Simulation summary

With r²SCAN + harmonic transition-state theory, we obtain for interstitial bromine (Br(i)) diffusion in IrSi [Pnma] (at rest Br takes a site of Si and pushes that atom out, in the slowest direction, along [001]) (remark: not checked against measurements; the lowest interstitial has a host atom off its site, which may take a high barrier to reach; the small cell strains the interstitial, raising its energy; the small cell strains the saddle, raising its energy; most of the impurity would be trapped at vacancies, so a measured diffusivity would be lower) a log10 of the diffusion coefficient in m²/s at 100 °C of -29.2, a log10 of the diffusion coefficient in m²/s at 400 °C of -19.4, a log10 of the diffusion coefficient in m²/s at 800 °C of -15.0, an Arrhenius activation energy E_a of diffusion at 400 °C of 1.61 eV and a base-10 logarithm of the Arrhenius prefactor for diffusion in m²/s at 400 °C of -7.4.
With r²SCAN+rVV10 + harmonic transition-state theory on rescaled r²SCAN geometries and vibrations, we obtain for interstitial argon (Ar(i)) diffusion in Ti5Si3 [P63/mcm] (in the slowest direction, within the (001) plane) (remark: not checked against measurements; one saddle of the network is mostly a move of host atoms, with an assumed prefactor) a log10 of the diffusion coefficient in m²/s at 100 °C of -87.7, a log10 of the diffusion coefficient in m²/s at 400 °C of -51.0, a log10 of the diffusion coefficient in m²/s at 800 °C of -34.0, an Arrhenius activation energy E_a of diffusion at 400 °C of 6.09 eV and a base-10 logarithm of the Arrhenius prefactor for diffusion in m²/s at 400 °C of -5.4.
With r²SCAN + harmonic transition-state theory, we obtain for interstitial iodine (I(i)) diffusion in Ti2N [P42/mnm] (in the fastest direction, along [001]) (remark: not checked against measurements; the lowest interstitial has a host atom off its site, which may take a high barrier to reach; in the undisturbed crystal it would dissolve less, bind to vacancies more strongly and perhaps move faster; the small cell strains the interstitial, raising its energy; the small cell strains the saddle, raising its energy; one saddle of the network is mostly a move of host atoms, with an assumed prefactor; most of the impurity would be trapped at vacancies, so a measured diffusivity would be lower; reaching this path from the most stable site may cost more) a log10 of the diffusion coefficient in m²/s at 100 °C of -14.8, a log10 of the diffusion coefficient in m²/s at 400 °C of -11.6, a log10 of the diffusion coefficient in m²/s at 800 °C of -10.2, an Arrhenius activation energy E_a of diffusion at 400 °C of 0.53 eV and a base-10 logarithm of the Arrhenius prefactor for diffusion in m²/s at 400 °C of -7.7.
With r²SCAN+rVV10 + harmonic transition-state theory on rescaled r²SCAN geometries and vibrations, we obtain for interstitial argon (Ar(i)) diffusion in TiSi [Pnma] (in the slowest direction, along [001]) (remark: not checked against measurements; the small cell strains the interstitial, raising its energy; the small cell strains the saddle, raising its energy; the barrier for three-dimensional diffusion is at rougher settings; one hop wasn't confirmed by a DFT saddle, so a barrier may be higher; most of the impurity would be trapped at vacancies, so a measured diffusivity would be lower) a log10 of the diffusion coefficient in m²/s at 100 °C of -34.5, a log10 of the diffusion coefficient in m²/s at 400 °C of -22.1, a log10 of the diffusion coefficient in m²/s at 800 °C of -16.3, an Arrhenius activation energy E_a of diffusion at 400 °C of 2.06 eV and a base-10 logarithm of the Arrhenius prefactor for diffusion in m²/s at 400 °C of -6.6.
With PBEsol + harmonic transition-state theory on rescaled r²SCAN geometries and vibrations, we obtain for Br migration by the interstitial mechanism in NiSi [Pnma] (at rest Br takes a site of Si and pushes that atom out, in the fastest direction, along [010]) (remark: not checked against measurements; the small cell strains the interstitial, raising its energy; the small cell strains the saddle, raising its energy; one saddle of the network is mostly a move of host atoms, with an assumed prefactor; most of the impurity would be trapped at vacancies, so a measured diffusivity would be lower; reaching this path from the most stable site may cost more) a log10 of the diffusion coefficient in m²/s at 100 °C of -34.7, a log10 of the diffusion coefficient in m²/s at 400 °C of -22.3, a log10 of the diffusion coefficient in m²/s at 800 °C of -16.5, an Arrhenius activation energy E_a of diffusion at 400 °C of 2.07 eV and a base-10 logarithm of the Arrhenius prefactor for diffusion in m²/s at 400 °C of -6.8.
With r²SCAN + harmonic transition-state theory, we obtain for interstitial iodine (I(i)) diffusion in Al2Pt [Fm-3m] (at rest I takes a site of Pt and pushes that atom out) (remark: not checked against measurements; the lowest interstitial has a host atom off its site, which may take a high barrier to reach; in the undisturbed crystal it would dissolve less, bind to vacancies much more strongly and perhaps move faster) a log10 of the diffusion coefficient in m²/s at 100 °C of -41.6, a log10 of the diffusion coefficient in m²/s at 400 °C of -25.8, a log10 of the diffusion coefficient in m²/s at 800 °C of -18.6, an Arrhenius activation energy E_a of diffusion at 400 °C of 2.61 eV and a base-10 logarithm of the Arrhenius prefactor for diffusion in m²/s at 400 °C of -6.3.
With r²SCAN+rVV10 + harmonic transition-state theory on rescaled r²SCAN geometries and vibrations, we obtain for interstitial boron (B(i)) diffusion in ZrSi2 [Cmcm] (at rest B takes a site of Si and pushes that atom out, in the slowest direction, along [010]) (remark: not checked against measurements; one saddle of the network is mostly a move of host atoms, with an assumed prefactor; an unconverged hop may be higher; most of the impurity would be trapped at vacancies, so a measured diffusivity would be lower) a log10 of the diffusion coefficient in m²/s at 100 °C of -23.2, a log10 of the diffusion coefficient in m²/s at 400 °C of -15.6, a log10 of the diffusion coefficient in m²/s at 800 °C of -12.1, an Arrhenius activation energy E_a of diffusion at 400 °C of 1.26 eV and a base-10 logarithm of the Arrhenius prefactor for diffusion in m²/s at 400 °C of -6.2.
Calculations on an additional Cl atom in a-W2C (mean over cells, no tunneling) with r²SCAN + harmonic transition-state theory (remark: not checked against measurements; the glass itself settled at a saddle, which makes this unsure; a most stable site has a host atom moved to another place, and a lower one may have been missed; mostly host atoms move at a saddle, so the prefactor is poor; a site's energy may be too low, if the glass itself settled; for H in metallic glasses such barriers are mostly above the measured ones; a learned potential made the glass; may be off by several orders of magnitude) yield a log₁₀ D (D in m²/s) at 25 °C of -72.8, a log₁₀ D (D in m²/s) at 100 °C of -59.5 and a log₁₀ D (D in m²/s) at 400 °C of -36.1.
Calculations on F migration by the interstitial mechanism in Hf [P63/mmc] (in the fastest direction, nearly isotropic) with PBEsol + harmonic transition-state theory on rescaled r²SCAN geometries and vibrations (remark: not checked against measurements) yield a log10 of the diffusion coefficient in m²/s at 100 °C of -25.4, a log10 of the diffusion coefficient in m²/s at 400 °C of -16.9, a log10 of the diffusion coefficient in m²/s at 800 °C of -13.0, an Arrhenius activation energy E_a of diffusion at 400 °C of 1.40 eV and a base-10 logarithm of the Arrhenius prefactor for diffusion in m²/s at 400 °C of -6.5.
Calculations on an extra Br atom in amorphous Ti37Al27C36 (mean over cells, no tunneling) with PBEsol + harmonic transition-state theory on rescaled r²SCAN geometries and vibrations (remark: not checked against measurements; a most stable site has a host atom moved to another place, and a lower one may have been missed; mostly host atoms move at a saddle, so the prefactor is poor; a site's energy may be too low, if the glass itself settled; the chain of hops may not join up in DFT; the glass itself settled at a site, which makes this unsure; for H in metallic glasses such barriers are mostly above the measured ones; a learned potential made the glass; may be off by several orders of magnitude) yield a log₁₀ D (D in m²/s) at 25 °C of -61.5, a log₁₀ D (D in m²/s) at 100 °C of -50.6 and a log₁₀ D (D in m²/s) at 400 °C of -31.2.